gas-phase reaction e + ZrF(OH)3 → Zr(OH)3 + F⁺ + 2e / PBE0-D3(BJ)//ωB97X-D3(BJ) (remark: not checked against measurements) / thermochemical threshold energy at 0 K: 23.97 eV
β-Ga2O3 [C2/m, No. 12], Li_Ga, on the Ga site with 4 O neighbours at a mean 1.84 Å, net spin 2 μB at charge 0 and 1 μB at charge -1 / DD-r2SCAN (remark: the host also self-traps holes; such barriers missed their lab check, and real ones can be far lower) / Marcus capture barrier (hole capture at charge -1): 0.12 eV
amorphous SiO2 with 4.1 Si-CH3 groups/nm², butanethiol adsorbed, 1.45 nm² cell / r2SCAN+rVV10 (remark: not checked against measurements; one patch of a glass that a learned potential made; the slab may have a lower form) / molecular adsorption energy (negative if bound): -0.58 eV
the gas-phase reaction SnCl2 → SnCl + Cl / CCSD(T)//PBE0-D3(BJ) (remark: spin-orbit coupling is treated only roughly) / bond dissociation enthalpy at 298 K: 372.3 kJ/mol
amorphous InGaZnO_x (In/Ga/Zn molar ratio 1/4/1), Ga atom (neighbours O at 1.83, 1.84, 1.88 and 1.92 Å; nearest metal Ga at 3.10 Å; 4.45 Å from the defect) at an O vacancy holding one H (charge 0; as H on metal; the missing O was bonded to 2 Ga and 1 Zn; nearest metals Ga at 1.8 Å, Ga at 2.0 Å, Zn at 2.1 Å, Ga at 2.9 Å and Ga at 3.6 Å) / r2SCAN (remark: a learned potential made the glass; it may ionize in a larger cell; this form is never the stable one in HSE06) / net s spin on the atom (in its PAW sphere): 0.010 electrons / net p spin on the atom (in its PAW sphere): 0.006 electrons / net d spin on the atom (in its PAW sphere): 0.001 electrons
interstitial H in amorphous In-Ga-Zn oxide (In:Ga:Zn = 1:3:6) / r2SCAN (remark: a learned potential made the glass; not checked against measurements; the RPA puts such levels lower in energy; some of its traps are shallow in r2SCAN, and may ionise in a larger cell) / standard deviation over sites of the transition level (+1/-1): 0.19 eV / standard deviation over sites of the transition level (+1/-1, after any downhill hop at each charge): 0.19 eV
monoclinic HfO2 [P21/c], Cr on Hf's site, in its lowest form at each charge / DD-r2SCAN (remark: the supercell may bias an open shell's anisotropy; not checked against measurements) / lowest principal value of the elastic dipole (positive if it expands the crystal) (charge -2, Fermi level at the valence band top): 1.1 eV / middle principal value of the elastic dipole (positive if it expands the crystal) (charge -2, Fermi level at the valence band top): 4.9 eV / highest principal value of the elastic dipole (positive if it expands the crystal) (charge -2, Fermi level at the valence band top): 11.7 eV
ZrN [Fm-3m], free-standing 0.61 nm diameter [110] nanowire, 8 atoms per repeat, as Zr4N4 / r2SCAN (remark: not checked against measurements; magnetic here, unlike the bulk, perhaps spuriously) / excess energy over the bulk crystal (0 K): 1.191 eV/atom / excess energy per nominal surface area (0 K): 2.44 J/m²
cubic CsHgCl3, r2SCAN structure / r2SCAN + Boltzmann transport with a constant mean free path (remark: this method missed its lab check; without dispersion, so weakly bound layers or chains may lie too far apart; its Fermi surface is small, so slight doping could change this greatly; it has a gap, or nearly one, in some functional, so may be no metal; may not be converged; the bands' parts of the mean Hall coefficient nearly cancel, so unequal scattering could change even its sign) / apparent carrier density from the size of the mean Hall coefficient at 295 K: 0.295 ×10²² cm⁻³ / Hall mobility at 295 K per nm of mean free path: 0.272 cm²/(V s)
NiSi2 (nickel silicide) [Fm-3m, No. 225], suspended (100)-oriented film, 0.72 nm in thickness,, 5 atomic layers, both faces Si-terminated / r2SCAN (remark: this method missed its lab check on elements' work functions) / work function: 5.02 eV
capacitor at V = 0 (film: wurtzite GaN (0001), both electrodes: TaN (111) with N termination), 8 cation planes thick, rock-salt TaN strained to fit the film, abrupt single-domain model / PBEsol in Quantum ESPRESSO on r2SCAN+rVV10 geometries (remark: not checked against measurements; an electrode reconstructed) / out-of-plane electric field in the film (negative if it opposes the polarization): -1.6 MV/cm
(2×2)-O/Ru(0001) (0.25 ML, hcp hollow), intact adsorbed SiMe3(NEt2), coverage 0.99 per nm² / r2SCAN on r2SCAN+rVV10 geometries / work function with the adsorbate: 4.12 eV